Computed values

[ωB97X-D3(BJ)] gaseous IrCp(C2H4)2, name: (cyclopentadienyl)bis(ethylene)iridium: ZPE correction = 5.330 eV
[r²SCAN+rVV10] wurtzite GaN with Zn on 4.17% of the cation sites and Ti on 4.17% of the cation sites, stress-free, one quasi-random Ga44Zn2Ti2N48 cell (remark: not checked against measurements): cell parameter a = 3.185 Å, cell parameter c = 5.177 Å